First-principles data

hafnium titanium nitride Hf5Ti3N (P6_3/mcm), (10-10) face by DFT-r2SCAN → surface energy 1.8 J m⁻²
La2NiAl6Si4 (R-3m), (10-17) surface, no spin by DFT-r2SCAN → E_vac − EF 3.6 eV
calcium copper arsenide CaCuAs (P6_3/mmc) by DFT-r2SCAN → volume per atom 20 A^3/atom
chromium dinitride (CrN2) (P6_3/mmc) by DFT-r2SCAN → formation energy -0.3 eV atom⁻¹
lanthanum iridium oxide La4Ir6O19 (I23), neutral missing O atom (V(O)) by DFT-PBEsol → total magnetic moment change ΔM upon vacancy formation 0.00 μB
barium ruthenium vanadium oxide Ba24RuV7O40 (Imm2) by DFT-r2SCAN → volume per atom 18 A^3/atom
Ba3Sr4O7 (Immm) by DFT-HSE06 → calculated Eg (direct) 3.86 eV
KSrVO4 (Pnma), (210) surface by DFT-r2SCAN → surface energy 0.6 J m⁻²
CuAu-I-type GaSb0.5As0.5 by HSE06 with spin-orbit coupling where it matters, at 300 K → HSE06 hole DOS mass 0.23 m0
Fe5Co4Ge (R-3m) by DFT-r2SCAN → magnetic moment 2.0 μB/atom
TaIr8As23 (Pm) by DFT-r2SCAN → bulk modulus 141 GPa
Zr3GeN2 (P63/mmc), interstitial Si by DFT-r2SCAN → ΔV_rel(Si_i) 13.4 Å³, change in total cell magnetisation on addition of one silicon atom 0.00 μB
zirconium carbide Zr3C2 (R-3m) by DFT-PBEsol → formation energy -0.8 eV atom⁻¹
strontium scandium oxide Sr3Sc2O6 (I4/mmm), (001) face by HSE06, as a correction to r²SCAN+rVV10 (remark: about 0.5 eV more on a face of like energy) → ionization energy (HSE06) 5.42 eV, electron affinity χ calculated with HSE06 1.36 eV
TbBi3S6 (P21/m), interstitial H by the study of a defect (r²SCAN+rVV10, against HSE06's band edges) → formation energy of H_i⁺ at the VBM 0.18 eV, energy of formation of the defect with the Fermi energy at the gap centre, in the growth limit that favours it 1.08 eV
barium vanadium oxide Ba3VO5 (I4/mcm) by DFT-HSE06 (remark: the magnetic order is undecided) → magnetic moment 0.0 μB/atom
AgBiCl4 (P2/c) by DFT-r2SCAN → ρ_calc 4.60 g/cm^3, energy relative to competing phases -5 meV/atom, atomisation energy per atom 2.71 eV atom⁻¹
Ga24Si5CO48 (P2/m) by r²SCANh → calculated fundamental gap including spin–orbit effects 3.55 eV, ρ_calc 5.30 g/cm^3, energy relative to competing phases 117 meV/atom
Pd5Sb2 (P63cm), no spin by DFT-r2SCAN → formation energy -0.3 eV atom⁻¹
calcium aluminum tin oxide Ca2Al2Sn2O9 (Pbcn) by DFT-r2SCAN → ρ_calc 4.64 g/cm^3, energy relative to competing phases -18 meV/atom, atomisation energy per atom 5.68 eV atom⁻¹
Ta2Au (P42/mnm) by DFT-r2SCAN → ρ_calc 17.64 g/cm^3, energy relative to competing phases 71 meV/atom, atomisation energy per atom 6.52 eV atom⁻¹, density of states at the Fermi level 0.79 per eV per atom
Mg2HgTe3 (Cc), (33-1) surface by r²SCAN+rVV10 → surface energy 0.4 J m⁻²
La2NiSi2 (C2/m), no spin by DFT-r2SCAN → ρ_calc 5.96 g/cm^3, atomisation energy per atom 5.11 eV atom⁻¹, density of states at the Fermi level 0.589 per eV per atom
ordered CoGa0.5Al0.5 (P4/mmm) by DFT-r2SCAN → magnetic moment 0.0 μB/atom